Calculated properties

Q: What does HSE give for a complex of an O monovacancy and C on the O site in monoclinic hafnium oxide in #14 (charge -1, spin 1/2, on the O site with 4 Hf at a mean 2.20 Å and the O site with 3 Hf at a mean 2.08 Å, about C1 symmetry, nucleus: C with 4 Hf at 2.09 to 2.17 Å, part of the defect, 4.36 Å from the atom with the most spin)?
A: The ¹³C hyperfine A-tensor eigenvalue closest to zero is 2.49 MHz, the middle principal component of the carbon-13 HFC tensor (ordered by magnitude) is 3.47 MHz, the principal ¹³C hyperfine coupling constant of largest magnitude is 16.0 MHz and the part of the ¹³C hyperfine constant a$_{iso}$ due to core-electron spin polarization is -3.52 MHz.

Task: estimate the HSE result for a complex of a N monovacancy and a B monovacancy in cubic boron nitride (charge +2, spin 1, about C3v symmetry) (remark: such values missed their lab check; not corrected for spin contamination).
Answer: spin-spin dipolar zero-field splitting parameter D 4052 MHz and magnitude of the spin-spin contribution to the fine-structure parameter E 0.00 MHz

Q: What does LAK on r2SCAN geometries give for an O atom (neighbours Zn at 2.01 Å (which has 4 O), Ga at 2.02 Å (3 O), In at 2.21 Å (5 O), In at 2.21 Å (4 O); 2.51 Å from the defect) at an O vacancy (charge 0; the missing O was bonded to 2 In and 1 Ga; nearest metals Ga at 1.4 Å, In at 1.7 Å, In at 2.3 Å, Ga at 3.3 Å and Zn at 3.8 Å) in amorphous InGaZnO4 of low density (4.75 g/cm³) (remark: such values missed their lab check; a learned potential made the glass)?
A: The nuclear quadrupole coupling constant C_Q of ¹⁷O is 2.46 MHz and the quadrupolar asymmetry parameter η$_Q$ is 0.68.

Task: estimate the harmonic transition-state theory on r2SCAN+rVV10//rev-vdW-DF2 result for dissociation of adsorbed CN into C and N adatoms on the Si-terminated NbSi$_2$(10$\bar{1}$2) surface (remark: the same calculation in rev-vdW-DF2 missed its lab check on barriers; the surface itself rearranges; a much lower path may exist).
Answer: 200 °C forward rate constant, log10(k/s⁻¹) -2.8, 300 °C forward rate constant, log10(k/s⁻¹) 0.0, 400 °C forward rate constant, log10(k/s⁻¹) 2.0 and log10 of the site-normalized backward rate constant in s⁻¹ at unit coverages, 300 °C -4.4

Task: estimate the DD-r2SCAN result for a complex of substitutional Si and substitutional N in diamond-cubic germanium in #227 (net spin 1 μB at charge 0 and 0 μB at charge -1).
Answer: trap level E$_t$ − E$_v$ (0/−) 0.28 eV and trap depth E$_c$ − E$_t$ (0/−) 0.43 eV

Task: estimate the transition-state theory on HSE06-D3(BJ)//r2SCAN+rVV10 result for the reaction MoCl5 → MoCl4* + Cl* at a full inhibitor layer of acetic acid (bound by AcOH + OH* → C2H3O2* + H2O; 5.4 per nm²), less one molecule per cell, on amorphous Al2O3 with 7.2 OH per nm² (1.11 nm² cell, gas at 10 Pa) (remark: not checked against measurements; a structure isn't fully relaxed; from a constrained structure, not a true saddle; one patch of a glass that a learned potential made; the reference layer relaxed to a lower form; the slab has a lower form; with estimated vibrations).
Answer: common logarithm of the forward reaction rate coefficient (per second, from the adsorbed state) at 400 °C -7.1

Task: estimate the scalar-relativistic r2SCAN result for the isolated neutral Cl–La diatomic system (lowest electronic state found, the interaction energy over the bare nuclei's repulsion) (remark: not checked against measurements; r2SCAN's free La atom has a configuration that isn't the lowest in CCSD(T)).
Answer: screening function at r = 1.6 Å 0.00144, screening function at r = 1.8 Å 0.000352, screening function at r = 2 Å -0.000303 and screening function at r = 2.2 Å -0.000687

Task: estimate the rev-vdW-DF2 result for IrF$_3$(ads) → IrF$_2$(ads) + F(ads) on IrAl(110) with mixed Al/Ir termination (remark: this method puts whole depositions too far uphill).
Answer: reaction energy relative to isolated adsorbed species, without coadsorbate interactions -0.07 eV

Q: What does HISS give for N on O's site with added H near the interface of amorphous Al2O3 on amorphous InGaZnO4 (2.7 Å into the amorphous InGaZnO4 from interface 2) (remark: one site in one model; includes a wider rearrangement of the stack; not checked against measurements)?
A: The energy released on binding a free H atom, with the defect in charge state +1 both before and after is 2.88 eV and the E$_b$(H) at E$_F$ = E$_C$ of a-InGaZnO$_4$ (vs. free H atom, E$_b$ > 0 means bound) is 3.01 eV.

Q: What does r2SCAN molecular dynamics give for one impact of a neutral 4 eV Xe atom on bare (111) face of Pt (incident at 45° from the normal, on a line that passes 1.71 Å from Pt at the top and 0.47 Å from Pt at the top, slab at 0 K, depths below the host's highest atom, negative above it) (remark: one trajectory, not a mean)?
A: The increase in potential energy at t = 142.2 fs is 1.44 eV, the increase in potential energy at t = 172.2 fs is 1.14 eV, the increase in potential energy at t = 244.2 fs is 0.76 eV, the increase in potential energy at t = 304.2 fs is 0.61 eV, the increase in potential energy at t = 364.2 fs is 0.44 eV and the increase in potential energy at t = 430.2 fs is 0.51 eV.

Q: What does PBEsol ΔSCF on r2SCAN geometries give for W on the Si site in 4H-silicon carbide (4H polytype, charge +2, on the Si site with 4 C at 1.88 to 1.89 Å, atom: W with 4 C at 1.96 Å, part of the defect) (remark: such values missed their lab check, which had only other elements)?
A: The W 4f core-level shift with respect to the tungsten interstitial in the 0 charge state is 3.70 eV.

Task: estimate the r2SCAN+rVV10 result for Ru(EtCp)2 adsorbed on hydroxylated monoclinic ZrO2(-111), with 4.5 bridging OH per nm² (coverage 0.75 per nm², intact).
Answer: total Bader charge summed over the adsorbate atoms, net of nuclear charge 0.01 e and adsorbate-induced shift of the vacuum level -0.28 eV